Computed values

Calculations on an O atom (bonded to 2 Ga and 1 Zn; 2.99 Å from the defect) at an O vacancy holding two H (charge +2; as one H on metal and a hydroxyl; the missing O was bonded to 2 Ga and 1 Zn; nearest metals Ga at 1.7 Å, Ga at 1.9 Å, Zn at 2.3 Å, Zn at 2.7 Å and Ga at 3.4 Å) in non-crystalline Ga-Zn oxide of metal composition Ga:Zn = 1:1 with HSE06 on r²SCAN geometries (remark: such values missed their lab check; a learned potential made the glass) yield a ¹⁷O NMR quadrupolar coupling parameter C_Q of 6.13 MHz. With LAK on r²SCAN geometries, we obtain for an O atom (bonded to 3 In and 1 Zn; 3.82 Å from the defect) at interstitial H (charge +1; as a hydroxyl; nearest metals Zn at 2.4 Å, Zn at 2.4 Å, In at 2.5 Å, In at 2.6 Å and Ga at 2.7 Å) in amorphous In-Ga-Zn oxide (In:Ga:Zn = 2:1:2) (remark: such values missed their lab check; a learned potential made the glass) a ¹⁷O NMR quadrupolar coupling parameter C_Q of -1.68 MHz. Calculations on an O atom (bonded to 1 In and 2 Ga at 1.82 to 2.33 Å) in non-crystalline In-Ga oxide of metal composition In:Ga = 1:2 (defect-free, quenched sample 8) with HSE06 on r²SCAN geometries (remark: such values missed their lab check; a learned potential made the glass) yield a ¹⁷O NMR quadrupolar coupling parameter C_Q of 6.25 MHz. With r2SCAN, we obtain for an O atom (bonded to 2 In and 2 Zn; 3.55 Å from the defect) at an O vacancy holding two H (charge 0; as two H on metals; the missing O was bonded to 2 In and 2 Zn; nearest metals In at 2.0 Å, Zn at 2.0 Å, Zn at 2.2 Å, In at 2.7 Å and Ga at 3.3 Å) in amorphous phase of InGaZnO4 (3 K/ps quench) (remark: such values missed their lab check; a learned potential made the glass; the sign means little, as η is near 1) a ¹⁷O NMR quadrupolar coupling parameter C_Q of 3.34 MHz and an electric field gradient asymmetry parameter of 0.90. Calculations on an O atom (bonded to 2 Ga and 1 Zn; 3.08 Å from the defect) at interstitial H (charge +1; as a hydroxyl; nearest metals Ga at 2.5 Å, Zn at 2.6 Å, Ga at 3.2 Å, Zn at 3.3 Å and Ga at 3.3 Å) in non-crystalline Ga-Zn oxide of metal composition Ga:Zn = 2:1 with r2SCAN (remark: such values missed their lab check; a learned potential made the glass; includes a lasting rearrangement of the glass) yield a ¹⁷O NMR quadrupolar coupling parameter C_Q of 5.94 MHz and an electric field gradient asymmetry parameter of 0.42. With r2SCAN, we obtain for an O atom (bonded to 3 In; 2.01 Å from the defect) at interstitial H (charge -1; as a hydroxyl; nearest metals Zn at 2.5 Å, Zn at 2.7 Å, In at 2.7 Å, In at 3.0 Å and In at 3.0 Å) in non-crystalline In-Zn oxide of metal composition In:Zn = 2:1 (remark: such values missed their lab check; a learned potential made the glass; the structure isn't a minimum in HSE06; it may ionize in a larger cell; metals trap two of the electrons, and in HSE06 such forms are almost never as stable as charge +1; includes a lasting rearrangement of the glass) a ¹⁷O NMR quadrupolar coupling parameter C_Q of 3.69 MHz and an electric field gradient asymmetry parameter of 0.83. Calculations on an O atom (bonded to 1 In and 2 Ga at 1.82 to 2.14 Å) (the lower in coupling of 2 such) in amorphous In-Ga oxide (In:Ga = 1:5) (defect-free, quenched sample 4) with r2SCAN (remark: such values missed their lab check; a learned potential made the glass) yield a ¹⁷O NMR quadrupolar coupling parameter C_Q of 4.45 MHz and an electric field gradient asymmetry parameter of 0.40. With LAK on r²SCAN geometries, we obtain for an O atom (bonded to 2 In and 1 Ga; 3.67 Å from the defect) at an O vacancy (charge 0; the missing O was bonded to 2 In and 1 Ga; nearest metals In at 1.5 Å, In at 1.8 Å, Ga at 2.2 Å, In at 3.6 Å and Ga at 3.7 Å) in amorphous indium gallium zinc oxide with an atomic ratio of In:Ga:Zn = 3:2:1 (remark: such values missed their lab check; a learned potential made the glass; the structure isn't a minimum in HSE06; the sign means little, as η is near 1) a ¹⁷O NMR quadrupolar coupling parameter C_Q of 2.99 MHz. With r2SCAN, we obtain for an O atom (bonded to 2 In and 1 Zn; 3.59 Å from the defect) at an O vacancy (charge 0; the missing O was bonded to 1 In and 2 Zn; nearest metals Zn at 1.7 Å, In at 1.8 Å, Zn at 2.3 Å, Zn at 3.4 Å and Zn at 3.5 Å) in non-crystalline In-Zn oxide of metal composition In:Zn = 1:1 (remark: such values missed their lab check; a learned potential made the glass; the structure isn't a minimum in HSE06) a ¹⁷O NMR quadrupolar coupling parameter C_Q of 3.72 MHz and an electric field gradient asymmetry parameter of 0.43. With HSE06 on r²SCAN geometries, we obtain for an O atom (of a hydroxyl; neighbours Zn at 1.99 Å (which has 5 O), In at 2.12 Å (5 O); H at 0.984 Å; 0.98 Å from the defect) at interstitial H (charge -1; as a hydroxyl; nearest metals Zn at 2.4 Å, Ga at 2.6 Å, In at 2.7 Å, In at 2.8 Å and Ga at 3.0 Å) in amorphous indium gallium zinc oxide with an atomic ratio of In:Ga:Zn = 2:3:1 (remark: such values missed their lab check; a learned potential made the glass; it may ionize in a larger cell; metals trap two of the electrons, and in HSE06 such forms are almost never as stable as charge +1) a ¹⁷O NMR quadrupolar coupling parameter C_Q of -5.16 MHz and an electric field gradient asymmetry parameter of 0.55. With HSE06 on r²SCAN geometries, we obtain for an O atom (bonded to 1 In and 3 Zn; 2.60 Å from the defect) at interstitial H (charge -1; as H on metal; nearest metals Zn at 1.7 Å, In at 1.8 Å, Zn at 2.7 Å, Zn at 2.8 Å and Zn at 3.0 Å) in amorphous indium gallium zinc oxide with an atomic ratio of In:Ga:Zn = 2:1:3 (remark: such values missed their lab check; a learned potential made the glass; usually not the lowest form at this charge; includes a lasting rearrangement of the glass) a ¹⁷O NMR quadrupolar coupling parameter C_Q of -2.06 MHz. With LAK on r²SCAN geometries, we obtain for an O atom (bonded to 1 In and 3 Zn; 2.76 Å from the defect) at an O vacancy holding two H (charge +2; as one H on metal and a hydroxyl; the missing O was bonded to 3 In and 1 Zn; nearest metals Zn at 1.7 Å, In at 2.0 Å, In at 2.6 Å, In at 3.0 Å and In at 3.6 Å) in non-crystalline In-Zn oxide of metal composition In:Zn = 1:3 (remark: such values missed their lab check; a learned potential made the glass) a ¹⁷O NMR quadrupolar coupling parameter C_Q of 2.85 MHz. With r2SCAN, we obtain for an O atom (bonded to 2 In, 1 Ga and 1 Zn; 2.96 Å from the defect) at an O vacancy with one H 3.9 Å away (charge -1; as H on metal; the missing O was bonded to 2 In and 1 Zn; the metals nearest to the vacant site are Ga at 1.1 Å, Zn at 1.8 Å, Zn at 2.0 Å, In at 3.3 Å and Zn at 3.4 Å) in amorphous In-Ga-Zn oxide (In:Ga:Zn = 3:1:1) (remark: such values missed their lab check; a learned potential made the glass; it may ionize in a larger cell; metals trap two of the electrons, and in HSE06 such forms are almost never as stable as charge +1) a ¹⁷O NMR quadrupolar coupling parameter C_Q of -3.07 MHz and an electric field gradient asymmetry parameter of 0.50. With HSE06 on r²SCAN geometries, we obtain for an O atom (bonded to 1 Ga and 2 Zn; 3.34 Å from the defect) (the higher in coupling of 2 such) at interstitial H (charge +1; as a hydroxyl; nearest metals Zn at 2.4 Å, Ga at 2.5 Å, Zn at 2.6 Å, Zn at 2.6 Å and Zn at 2.8 Å) in amorphous Ga-Zn oxide (Ga:Zn = 1:5) (remark: such values missed their lab check; a learned potential made the glass; includes a lasting rearrangement of the glass) a ¹⁷O NMR quadrupolar coupling parameter C_Q of 5.09 MHz. With HSE06 on r²SCAN geometries, we obtain for an O atom (bonded to 2 In and 1 Ga; 3.12 Å from the defect) at an O vacancy (charge +2; the missing O was bonded to 2 Ga and 2 Zn; nearest metals Ga at 2.0 Å, Zn at 2.4 Å, Ga at 2.8 Å, Zn at 2.9 Å and Zn at 3.3 Å) in amorphous indium gallium zinc oxide with an atomic ratio of In:Ga:Zn = 1:4:1 (remark: such values missed their lab check; a learned potential made the glass) a ¹⁷O NMR quadrupolar coupling parameter C_Q of 6.03 MHz. Calculations on an O atom (bonded to 1 In, 1 Ga and 1 Zn; 2.96 Å from the defect) at an O vacancy (charge 0; the missing O was bonded to 1 In and 2 Zn; nearest metals Zn at 1.8 Å, In at 1.8 Å, Zn at 1.8 Å, In at 3.4 Å and In at 3.4 Å) in amorphous In-Ga-Zn oxide (In:Ga:Zn = 1:3:2) with LAK on r²SCAN geometries (remark: such values missed their lab check; a learned potential made the glass) yield a ¹⁷O NMR quadrupolar coupling parameter C_Q of 4.29 MHz. With HSE06 on r²SCAN geometries, we obtain for an O atom (bonded to 3 In and 1 Zn; 3.42 Å from the defect) at an O vacancy (charge 0; the missing O was bonded to 1 In and 2 Zn; nearest metals Zn at 1.6 Å, In at 1.6 Å, Zn at 1.9 Å, Ga at 3.4 Å and Ga at 3.6 Å) in amorphous In-Ga-Zn oxide (In:Ga:Zn = 1:2:1) (remark: such values missed their lab check; a learned potential made the glass) a ¹⁷O NMR quadrupolar coupling parameter C_Q of -1.07 MHz. With r2SCAN, we obtain for an O atom (bonded to 2 Ga and 1 Zn; 3.46 Å from the defect) at an O vacancy holding two H (charge +2; as one H on metal and a hydroxyl; the missing O was bonded to 3 Ga; nearest metals Ga at 1.9 Å, Ga at 2.0 Å, Ga at 2.1 Å, Zn at 3.0 Å and Ga at 3.1 Å) in non-crystalline Ga-Zn oxide of metal composition Ga:Zn = 5:1 (remark: such values missed their lab check; a learned potential made the glass) a ¹⁷O NMR quadrupolar coupling parameter C_Q of 5.54 MHz and an electric field gradient asymmetry parameter of 0.36. Calculations on an O atom (bonded to 4 In at 2.08 to 2.28 Å) (the lower in coupling of 2 such) in In2O3 in the amorphous state (defect-free, quenched sample 7) with r2SCAN (remark: such values missed their lab check; a learned potential made the glass; the sign means little, as η is near 1) yield a ¹⁷O NMR quadrupolar coupling parameter C_Q of -2.17 MHz and an electric field gradient asymmetry parameter of 0.93. With r2SCAN, we obtain for an O atom (bonded to 2 In and 1 Zn; to 2 In and 2 Zn without the defect; 3.99 Å from the defect) at an O vacancy (charge +2; the missing O was bonded to 1 In and 3 Zn; nearest metals Zn at 1.9 Å, Zn at 2.3 Å, In at 2.3 Å, Zn at 2.6 Å and Zn at 2.9 Å) in non-crystalline In-Zn oxide of metal composition In:Zn = 1:2 (remark: such values missed their lab check; a learned potential made the glass) a ¹⁷O NMR quadrupolar coupling parameter C_Q of 3.60 MHz and an electric field gradient asymmetry parameter of 0.35. Calculations on an O atom (of a hydroxyl; neighbours Ga at 2.02 Å (which has 5 O), In at 2.14 Å (4 O), In at 2.48 Å (6 O); H at 0.977 Å; 0.98 Å from the defect) at interstitial H (charge -1; as a hydroxyl; nearest metals Ga at 2.5 Å, In at 2.5 Å, In at 2.9 Å, In at 2.9 Å and Ga at 2.9 Å) in non-crystalline In-Ga oxide of metal composition In:Ga = 2:1 with LAK on r²SCAN geometries (remark: such values missed their lab check; a learned potential made the glass; metals trap two of the electrons, and in HSE06 such forms are almost never as stable as charge +1; includes a lasting rearrangement of the glass) yield a ¹⁷O NMR quadrupolar coupling parameter C_Q of -6.30 MHz and an electric field gradient asymmetry parameter of 0.45. Calculations on an O atom (bonded to 1 In, 1 Ga and 2 Zn; to 1 In, 1 Ga and 1 Zn without the defect; 2.80 Å from the defect) at interstitial H (charge +1; as a hydroxyl; nearest metals Zn at 2.4 Å, Zn at 2.4 Å, Zn at 2.5 Å, In at 2.7 Å and Zn at 2.8 Å) in amorphous indium gallium zinc oxide with an atomic ratio of In:Ga:Zn = 1:1:2 with LAK on r²SCAN geometries (remark: such values missed their lab check; a learned potential made the glass; includes a lasting rearrangement of the glass) yield a ¹⁷O NMR quadrupolar coupling parameter C_Q of 1.99 MHz. With HSE06 on r²SCAN geometries, we obtain for an O atom (bonded to 1 Ga and 3 Zn; 3.32 Å from the defect) at an O vacancy (charge +2; the missing O was bonded to 4 Zn; nearest metals Zn at 2.4 Å, Zn at 2.5 Å, Zn at 2.7 Å, Zn at 2.8 Å and Zn at 3.2 Å) in non-crystalline Ga-Zn oxide of metal composition Ga:Zn = 1:2 (remark: such values missed their lab check; a learned potential made the glass) a ¹⁷O NMR quadrupolar coupling parameter C_Q of 2.25 MHz. Calculations on an O atom (bonded to 1 Ga and 3 Zn; 3.06 Å from the defect) at an O vacancy holding one H (charge -1; as H on metal; the missing O was bonded to 4 In; nearest metals In at 1.7 Å, In at 1.8 Å, In at 2.2 Å, In at 2.4 Å and Zn at 3.2 Å) in amorphous indium gallium zinc oxide with an atomic ratio of In:Ga:Zn = 5:1:3 with HSE06 on r²SCAN geometries (remark: such values missed their lab check; a learned potential made the glass; it may ionize in a larger cell; metals trap two of the electrons, and in HSE06 such forms are almost never as stable as charge +1) yield a ¹⁷O NMR quadrupolar coupling parameter C_Q of -1.56 MHz. With r2SCAN, we obtain for an O atom (bonded to 3 Ga; 3.60 Å from the defect) at an O vacancy holding one H (charge +1; as H on metal; the missing O was bonded to 3 Ga; nearest metals Ga at 1.9 Å, Ga at 2.1 Å, Ga at 2.1 Å, Ga at 3.0 Å and Ga at 3.2 Å) in Ga2O3 in the amorphous state (remark: such values missed their lab check; a learned potential made the glass) a ¹⁷O NMR quadrupolar coupling parameter C_Q of 4.49 MHz and an electric field gradient asymmetry parameter of 0.54. With r2SCAN, we obtain for an O atom (bonded to 3 In and 1 Ga; 2.94 Å from the defect) at an O vacancy holding one H (charge +1; as H on metal; the missing O was bonded to 4 In; nearest metals In at 2.0 Å, In at 2.2 Å, In at 2.4 Å, In at 2.6 Å and In at 3.3 Å) in amorphous In-Ga oxide (In:Ga = 3:1) (remark: such values missed their lab check; a learned potential made the glass) a ¹⁷O NMR quadrupolar coupling parameter C_Q of -0.74 MHz and an electric field gradient asymmetry parameter of 0.71. Calculations on an O atom (bonded to 2 In and 1 Zn; to 2 In and 2 Zn without the defect; 3.56 Å from the defect) at interstitial H (charge +1; as a hydroxyl; nearest metals In at 2.6 Å, In at 2.6 Å, In at 2.6 Å, In at 2.8 Å and In at 3.4 Å) in non-crystalline In-Zn oxide of metal composition In:Zn = 5:1 with HSE06 on r²SCAN geometries (remark: such values missed their lab check; a learned potential made the glass; the sign means little, as η is near 1) yield a ¹⁷O NMR quadrupolar coupling parameter C_Q of 1.32 MHz. With HSE06 on r²SCAN geometries, we obtain for an O atom (bonded to 1 In, 1 Ga and 2 Zn; 3.11 Å from the defect) at an O vacancy (charge 0; the missing O was bonded to 3 In and 1 Zn; nearest metals In at 2.0 Å, Zn at 2.4 Å, In at 2.5 Å, In at 2.5 Å and In at 3.0 Å) in amorphous indium gallium zinc oxide with an atomic ratio of In:Ga:Zn = 1:3:6 (remark: such values missed their lab check; a learned potential made the glass; it may ionize in a larger cell) a ¹⁷O NMR quadrupolar coupling parameter C_Q of -2.29 MHz. Calculations on an O atom (bonded to 2 In and 1 Ga; 3.24 Å from the defect) at an O vacancy (charge 0; the missing O was bonded to 2 In and 1 Ga; nearest metals In at 1.7 Å, Ga at 1.8 Å, In at 2.6 Å, Zn at 3.7 Å and Ga at 3.8 Å) in amorphous In-Ga-Zn oxide (In:Ga:Zn = 10:1:1) with HSE06 on r²SCAN geometries (remark: such values missed their lab check; a learned potential made the glass) yield a ¹⁷O NMR quadrupolar coupling parameter C_Q of -4.70 MHz. Calculations on an O atom (bonded to 3 In at 2.02 to 2.09 Å) in amorphous In-Ga oxide (In:Ga = 1:1) (defect-free, quenched sample 6) with HSE06 on r²SCAN geometries (remark: such values missed their lab check; a learned potential made the glass) yield a ¹⁷O NMR quadrupolar coupling parameter C_Q of 4.72 MHz.